DFT results

CuFeO2 (#119) by HSE06 -> calculated minimum direct band gap 2.46 eV, D_calc 4.40 g cm⁻³; vs observed: CuFeO2 (delafossite, R-3m): density 5.503 g/cm³ (calculated from lattice constants, X-ray cell)
ClMoO2(20-1) surface (#8) by r²SCAN+rVV10 -> surface energy σ 0.19 J m⁻²
FeO4V-II by HSE06 -> net magnetic moment μ 0.00 Bohr magnetons per atom
CrFe9Mn6Ti6Zr2(02-21) surface (#166) by r2SCAN -> surface energy σ 2.37 J m⁻²
FO5Sb3Zn (#9) by r²SCAN+U+rVV10 -> enthalpy of formation -1.67 eV/atom
Ag2TcZn (#129) by r2SCAN -> D_calc 10.03 g cm⁻³, signed distance to the hull of all other phases (positive above) 95 meV per atom, cohesive energy 3.33 eV/atom, DOS at EF 0.37 per eV per atom
Pd2SbSc5 (#140) by PBEsol -> shear modulus 27 GPa, E 74 GPa
Ag2HfO5Rh (#2) by r2SCAN (remark: the magnetic order is undecided) -> maximum on-site magnetic moment 0.25 μ_B, magnetisation μ0M 0.00 T, magnitude of the spin polarization at the Fermi level 0.00 %, ferromagnetic stabilization energy relative to the lowest competing magnetic order -3 meV per magnetic atom
N2TaTi2 (#2) by r2SCAN -> average volume per atom 11.5 Å³/atom
Al3CuFe2 (#123) by PBEsol (remark: the magnetic order is undecided) -> maximum on-site magnetic moment 0.18 μ_B, magnetisation μ0M 0.06 T, magnitude of the spin polarization at the Fermi level 39 %, ferromagnetic stabilization energy relative to the lowest competing magnetic order 0.0 meV per magnetic atom
MoRh2Cu (P63/mmc) by r2SCAN -> enthalpy of formation -0.04 eV/atom
Ni2MoS5 (Pmn21) by r²SCAN+rVV10 -> average volume per atom 16.1 Å³/atom
ordered GaSb0.5As1.5 (#156) by r²SCAN+rVV10 -> average volume per atom 23.6 Å³/atom
FO4PSn2 (#14), spin-restricted by r²SCAN+rVV10 -> D_calc 4.33 g cm⁻³, cohesive energy 4.92 eV/atom
BiCsMoSe5 (#1) by r2SCAN -> D_calc 5.36 g cm⁻³, signed distance to the hull of all other phases (positive above) 47 meV per atom, cohesive energy 3.36 eV/atom
ZrFe2Si2 (I4/mmm) by r2SCAN -> net magnetic moment μ 0.00 Bohr magnetons per atom